Calculated properties

formula  symmetry  system  theory  remark  smallest-magnitude principal value of the ²⁹Si hyperfine tensor [MHz]  ²⁹Si principal hyperfine coupling constant (intermediate in magnitude) [MHz]  ²⁹Si HF tensor principal value A$_{ii}$ (largest in magnitude) [MHz]
diamond cubic silicon  Fd$\bar{3}$m  V$_{\mathrm{Si}}$, charge +1, spin 1/2, about D2d symmetry, nucleus: Si with 4 Si at 2.35 to 2.41 Å, 2.39 Å from the atom with the most spin, mean of 4 alike  DFT-HSE06  the ground state is unsure; may not be the lowest state of this charge; not fully relaxed; not the lowest state that a search found; the isotropic part lacks core polarization  2.49  3.09  5.47
3C-silicon carbide  F$\bar{4}$3m  O$_{\mathrm{C}}$-V$_{\mathrm{Si}}$ associate, 3C polytype, charge +1, spin 3/2, about C3v symmetry, nucleus: Si with 4 C at 1.85 to 1.89 Å, 1.85 Å from the atom with the most spin, mean of 3 alike  DFT-HSE06  a state with opposed spins is lower; not HSE06's ground state; the isotropic part lacks core polarization  10.9  11.0  11.3
alpha-quartz SiO2  P3221  Cu on Si's site, charge -2, spin 1/2, about C2 symmetry, nucleus: Si with 4 O at 1.55 to 1.65 Å, 3.12 Å from the atom with the most spin, mean of 2 alike  DFT-HSE06  the isotropic part lacks core polarization  0.78  1.76  2.94
zinc-blende Si$_{0.5}$Ge$_{0.5}$  -  B$_{\mathrm{Si}}$-V$_{\mathrm{Si}}$ associate, an ordered alloy, charge 0, spin 1/2, about Cs symmetry, nucleus: Si with 4 Ge at 2.40 to 2.41 Å, 6.11 Å from the atom with the most spin, mean of 2 alike  DFT-HSE06  the isotropic part lacks core polarization  -8.46  -8.90  -15.8
beta-silicon nitride  P6$_3$/m  Al$_{\mathrm{Si}}$, charge 0, spin 1/2, about Cs symmetry, nucleus: Si with 4 N at 1.73 to 1.74 Å, 4.25 Å from the atom with the most spin, mean of 2 alike  DFT-HSE06  the isotropic part lacks core polarization  1.11  1.55  1.64
sinoite (disilicon dinitride oxide)  -  F$_{\mathrm{O}}$-V$_{\mathrm{N}}$ associate, charge -1, spin 1/2, about C1 symmetry, nucleus: Si with 1 O at 1.64 Å, 2 N at 1.74 to 1.76 Å and 1 Si at 2.52 Å, 3.6 Å from the atom with the most spin  DFT-HSE06  the isotropic part lacks core polarization  -242  -243  -276
hafnia  Pca2$_1$  Si$_{\mathrm{Hf}}$, charge -1, spin 1/2, about C1 symmetry, nucleus: Si with 3 O at 1.68 to 1.71 Å, part of the defect and with the most spin  DFT-HSE06  the electron may be partly the host's own; the isotropic part lacks core polarization  -1722  -1723  -1898